Simulation summary

* c-BN, point defect Mg_i: G0W0@r2SCAN + r2SCAN relaxation energies (remark: a lower state may be missing; the host's gap may be too narrow; not converged with the cell's size; not checked against measurements) (1+/2+) thermodynamic transition level above the valence band edge 4.11 eV, (0/1+) thermodynamic transition level above the valence band edge 4.71 eV